Calculated properties

With rev-vdW-DF2, we obtain for the band of the scissor of NH2 bonded to Si (5 modes per cell) at the reacting site before the step Ru(dmbd)(CO)3 → Ru(dmbd)(CO)2* + CO (dmbd = 2,3-dimethylbutadiene) on β-Si3N4(0001) (NH2: 6.0 nm⁻², NH: 6.0 nm⁻²) (1.5 nm² supercell) (remark: not checked against measurements) a per-cell infrared absorption intensity for light polarized normal to the surface of 150 km/mol.
With rev-vdW-DF2, we obtain for the band of the Si-O stretch of O bonded to Hf and Si (one mode per cell) at the reacting site before the step O-Hf(C5H5)(NMe2)(OH)* + H2O → O-Hf(C5H5)(OH)2* + HNMe2 (earlier: HfCp(NMe2)3 binds at O-H and loses NMe2 as HNMe2, then H2O replaces the grafted group's NMe2 with OH, releasing HNMe2) on low-cristobalite SiO2(101) (single-silanol coverage: 4.9 nm⁻²) (1.6 nm² supercell) (remark: such values missed their lab check in r2SCAN+rVV10) a harmonic frequency of 995 1/cm.